DFT results

gaseous NFBr2⁺, doublet, cation of: dibromofluoroamine
functional: ωB97X-D3(BJ)
stockholder (Hirshfeld) charge on N: 0.09 e
stockholder (Hirshfeld) charge on F: 0.09 e
Hirshfeld charge q(Br) per atom: 0.41 e
Hirshfeld spin on N: 0.53
Hirshfeld spin on F: 0.10
Hirshfeld spin population ρ$_{spin}$ of each Br: 0.19